Calculated properties

Cs2SrZn2S4 in C2/m, (010) facet, 6.1 Å thick film | r²SCAN+D3(BJ)-ATM | surface energy σ: 0.66 J/m²
Ni2AuAgSn4 in C2/m, (010) facet, 10.2 Å thick film | BEEF-vdW (remark: doubtful: it includes the strain energy of another functional's geometry) | surface energy σ: 0.83 J/m²
FePtNi in C2, (100) facet, 8.5 Å thick film | vdW-DF-cx (remark: doubtful: it includes the strain energy of another functional's geometry) | surface energy σ: 2.45 J/m²
TaW2Mo in Fm-3m, (110) facet, 4.5 Å thick film | DFT (r2SCAN) | surface energy σ: 3.15 J/m²
Fe2Al in P-3m1, (0001) facet, 7.6 Å thick film | MACE-MPA-0 (machine-learned potential) | surface energy σ: 2.55 J/m²
Ru2Rh2Co3 in R3m, (11-20) facet, 5.2 Å thick film | DFT-PBEsol | surface energy σ: 2.83 J/m²
MoCo3Si5 in P3m1, (11-20) facet, 5.7 Å thick film | r²SCAN+rVV10 | surface energy σ: 2.43 J/m²
Y6AlTe2 in P-62m, (10-10) facet, 21.3 Å thick film | hybrid DFT (HSE06) (remark: doubtful: it includes the strain energy of another functional's geometry) | surface energy σ: 0.64 J/m²
Ti6CN2O3 in C2/m, (100) facet, 6.4 Å thick film | DFT-PBEsol | surface energy σ: 1.46 J/m²
CrSi2-type TaGe2, (0001) facet, 9.0 Å thick film | DFT (r2SCAN) | surface energy σ: 1.90 J/m²
Mg3La3AuIn2 in P-62m, (10-10) surface, 13.3 Å film | hybrid DFT (HSE06) (remark: doubtful: it includes the strain energy of another functional's geometry) | surface energy σ: 1.07 J/m²
phenacite-type Ge3N4, (10-10) facet, 13.9 Å thick film | DFT-PBEsol | surface energy σ: 1.67 J/m²
Cu5Al in P-62m, (10-10) surface, 11.5 Å film | DFT-PBEsol | surface energy σ: 1.92 J/m²
Pt4In in Imma, (001) surface, 20.8 Å film | r²SCAN+D3(BJ)-ATM+SOC (remark: doubtful: it includes the strain energy of another functional's geometry) | surface energy σ: 2.00 J/m²
Ca5Mg in P4/mmm, (110) facet, 11.1 Å thick film | DFT (LDA) | surface energy σ: 0.56 J/m²
LaCo2 in P6/mmm, (11-20) facet, 7.8 Å thick film | AM05 (remark: doubtful: it includes the strain energy of another functional's geometry) | surface energy σ: 1.84 J/m²
Ti3N in R-3c, (10-10) facet, 7.3 Å thick film | hybrid DFT (HSE06) (remark: doubtful: it includes the strain energy of another functional's geometry) | surface energy σ: 2.51 J/m²
Rh2Pd in I4/mmm, (100) facet, 4.0 Å thick film | PET-MAD-S 1.6 (machine-learned potential) | surface energy σ: 2.28 J/m²
Ti4NbGa3 in I4/mcm, (101) facet, 11.2 Å thick film | SevenNet-0 (machine-learned potential) | surface energy σ: 1.67 J/m²
Sr2ZrSnO6 in P21/c, (010) facet, 5.8 Å thick film | DFT-PBEsol | surface energy σ: 1.15 J/m²
Zr2CrN3 in Immm, (010) surface, 9.0 Å film | DFT (LDA) (remark: doubtful: it includes the strain energy of another functional's geometry) | surface energy σ: 1.59 J/m²
Zr2TaRh in P4/mmm, (110) facet, 4.6 Å thick film | DFT (LDA) (remark: doubtful: it includes the strain energy of another functional's geometry) | surface energy σ: 2.07 J/m²
CaMg5Ag2 in Immm, (100) surface, 9.0 Å film | PET-OMat-S (machine-learned potential) | surface energy σ: 0.67 J/m²
MnFe2PdNi2 in P4/mmm, (110) surface, 7.4 Å film | DFT (r2SCAN) | surface energy σ: 2.01 J/m²